formula; space group; system; experiment; theory; result
triclinic Au2 O1 Se4 Zr1; No. 1; -; -; r2SCAN+rVV10; mean atomic volume 24.0 A^3/atom
tetragonal As1 Ir1 Sr1; No. 109; -; -; r²SCAN; net magnetization 0.00 Bohr magnetons per atom
triclinic Bi1 Mg3 O5; No. 2; -; -; r2SCAN+rVV10; "mass per unit volume 6.06 g/cm3; E_compound − E_competing phases 47 meV atom⁻¹; cohesive energy 4.83 eV atom⁻¹"
orthorhombic Co1 In1 Sn2; No. 65; -; -; r²SCAN; "largest atomic magnetic moment 0.94 Bohr magnetons; saturation magnetization 0.00 T; magnitude of the spin polarisation of the Fermi-level density of states 0.00 %; ferromagnetic stabilization energy relative to the lowest competing magnetic order -17.9 meV per magnetic atom"
orthorhombic C1 Co1 Mg1; No. 62; -; -; r²SCAN; net magnetization 0.00 Bohr magnetons per atom
trigonal As2 Ca1 Mn2; No. 164; -; -; HSE06; theoretical minimum direct band gap 2.14 eV
trigonal Fe8 Mg1 Nb3; No. 156; -; -; r²SCAN; compression modulus 142 GPa
tetragonal Al5 Fe1 Nb1 V1; No. 107; -; -; r²SCAN; "modulus of rigidity (G) 91 GPa; Young's modulus E 224 GPa"
monoclinic Ga2 Ge1 O8 Si1 Sr1; No. 14; -; -; r²SCAN; compression modulus 74 GPa
MgAl2Se4; P-3m1; -; -; r2SCAN+rVV10; compression modulus 37 GPa
triclinic Cr1 Fe1 O8 V2; No. 1; -; -; r2SCAN+U; mean atomic volume 10.3 A^3/atom
trigonal Ge1 Ru1 Ti4; No. 156; -; -; r²SCAN; "largest atomic magnetic moment 1.02 Bohr magnetons; saturation magnetization 0.24 T; magnitude of the spin polarisation of the Fermi-level density of states 76 %; ferromagnetic stabilization energy relative to the lowest competing magnetic order 8 meV per magnetic atom"
rhombohedral Sc1 Si3 Y3; No. 161; -; -; r²SCAN; ΔH_f -0.79 eV atom⁻¹
monoclinic F6 O11 P4 Zr2; No. 11; -; -; r2SCAN+rVV10; net magnetization 0.00 Bohr magnetons per atom
tetragonal Ir1 Mn2 Pd1; No. 123; double counting: fixed, kelvin: 600; -; r2SCAN+DMFT at 600 K with a fixed double counting; share of the density of states projected onto magnetic ions at the poorer gap edge in dynamical mean-field theory (0 if there is no gap or a wide band sets it) 0.00 %
monoclinic Ni2 S4 Ti1; No. 10; -; -; r²SCAN; "largest atomic magnetic moment 1.20 Bohr magnetons; saturation magnetization 0.00 T; magnitude of the spin polarisation of the Fermi-level density of states 0.00 %"
MoMn; Cmme; -; -; r²SCAN; mean atomic volume 15.1 A^3/atom
CaCdTe2; P-421m; -; -; r²SCAN; "mass per unit volume 5.23 g/cm3; E_compound − E_competing phases 102 meV atom⁻¹; cohesive energy 3.07 eV atom⁻¹"
La2Sn2O5; P2/c; -; -; r2SCAN+rVV10; net magnetization 0.00 Bohr magnetons per atom
CsCl-type ruthenium monosilicide; No. 221; -; density = 8.5 g/cm³ (β, B2); r²SCAN; "mass per unit volume 8.67 g/cm3; E_compound − E_competing phases 13 meV atom⁻¹; cohesive energy 6.12 eV atom⁻¹; D(E_F) 0.12 per eV per atom"
monoclinic Ba1 Ni2 O6 Si1; No. 11; -; -; r2SCAN+U; theoretical minimum direct band gap 0.58 eV
monoclinic Ir1 Mg2 O4; No. 12; -; -; r²SCAN; mean atomic volume 10.0 A^3/atom
triclinic Cs3 N2 Pr1; No. 2; -; -; r²SCAN; "mass per unit volume 2.72 g/cm3; E_compound − E_competing phases 94 meV atom⁻¹; D(E_F) 0.37 per eV per atom"
hexagonal Al1 Mo3 O6; No. 189; -; -; r²SCAN; ΔH_f -1.88 eV atom⁻¹
tetragonal O6 Ru1 Ti2; No. 113; -; -; r2SCAN+U; "largest atomic magnetic moment 0.98 Bohr magnetons; saturation magnetization 0.00 T; ferromagnetic stabilization energy relative to the lowest competing magnetic order -174 meV per magnetic atom"
tetragonal Bi2 Mn2 O3 S2; No. 139; -; -; r2SCAN+rVV10; theoretical E_gap 0.00 eV
orthorhombic O4 Sn1 Zr1; No. 65; -; -; r²SCAN; net magnetization 0.00 Bohr magnetons per atom
NbMnAs; Pnma; (013) surface; -; r²SCAN; E_surf 1.52 J m⁻²
suredaite (PbSnS3); -; -; -; r2SCAN+rVV10; mean atomic volume 23.5 A^3/atom
tetragonal Ge2 Se5; No. 92; -; -; r2SCAN+rVV10; mean atomic volume 29.9 A^3/atom
monoclinic Ru1 Se6 Sn2; No. 12; without spin polarization; -; r2SCAN+rVV10; mean atomic volume 24.2 A^3/atom
SrMg2O3; Pmmn; -; -; r2SCAN+rVV10; theoretical minimum direct band gap 3.89 eV